DFT results

YSc2Pd4In in R-3m, no. 166, gadolinium substituting for yttrium, substitution level 1/4; r2SCAN; near-Fermi-level density of states (DOS, window half-width ≈ 0.4 eV) 0.562 states/eV per atom; spin polarization near EF 0.39 %; net spin magnetic moment per cell 7.457 Bohr magnetons; maximum spin magnetic moment on a single atom 7.105 Bohr magnetons